MS0 run on Rh1 W4 in I4/m finished: volume = 15.4 Å³/atom